DFT results

| Crystal | Space group | System | Theory | Remark | Result |
|---|---|---|---|---|---|
| zinc-blende ZnS | F-43m | interstitial H, charge -1, atom: Zn with 1 H at 1.78 Å, 4 S at 2.35 to 2.67 Å and 1 Zn at 2.99 Å, 1.8 Å from the defect | DFT-r2SCAN | - | Zn Bader charge q (ground state) 0.95 e; Zn Bader charge variation ΔQ with respect to the perfect lattice 0.01 e |
| zincblende zinc selenide | - | vacancy–hydrogen defect pair (V_Se–Hᵢ), charge +1 | DFT-r2SCAN | - | ⟨q_Bader⟩ over 2 Zn atoms at 4.4 Å from the defect centre 0.80 e |
| (0001) face of wurtzite-structure ZnO after hydroxylation, carrying 5.6 OH bridges per nm² | - | surface Zn atom (bonded to 4 O; 1.2 Å below the adsorbate-free surface's top heavy atom; one of 3 alike) beside the adsorbed product of the step O-H* + InMe2(dmp) → O-InMe(dmp)* + CH4 (dmp = 3-dimethylaminopropyl), coverage 0.92 per nm² | r2SCAN on r2SCAN+rVV10 geometries | the slab has an unscreened polarization field; the product may have lower forms | ground-state QTAIM charge of Zn 1.29 e; Bader atomic charge q(Zn) in the core-hole final state, hole charge counted 1.85 e; full span of initial-state Zn 2p3/2 XPS shifts within the set of like atoms (highest − lowest) 0.28 eV |